compound  space group  system  functional  remark  result
tetragonal STO  -  manganese-for-titanium substitution, charge -1, spin 2, about C1 symmetry, nucleus: Ti with 6 O at 1.80 to 2.05 Å, 3.89 Å from the atom with the most spin  DD-PBE0 on HSE06 geometries  hardly checked against measurements for such a metal; some of the distortion may be the host's own  isotropic ⁴⁷Ti hyperfine coupling a -0.86 MHz; axial ⁴⁷Ti hyperfine coupling b (A∥ = a + 2b) -0.22 MHz
rutile TiO2  P42/mnm  Mg on Ti's site next to a vacancy of O, charge -1, spin 1/2, about C1 symmetry, nucleus: Ti with 6 O at 1.92 to 2.00 Å, 3.58 Å from the atom with the most spin, mean of 2 alike  DD-PBE0 on HSE06 geometries  hardly checked against measurements for such a metal; much of the isotropic part may be the PAW potential's error; the orbital term is left out, and may be large  isotropic ⁴⁷Ti hyperfine coupling a -1.92 MHz